Calculated properties

amorphous Si76H24 (at.%, density 2.129 g/cm³); r2SCAN+rVV10 (remark: a learned potential made the glass); Cahill-Pohl minimum thermal conductivity at 300 K 1.1 W m⁻¹ K⁻¹; high-T Cahill-Watson-Pohl minimum thermal conductivity 1.3 W m⁻¹ K⁻¹; vL 7.09 km s⁻¹; transverse acoustic velocity 4.10 km s⁻¹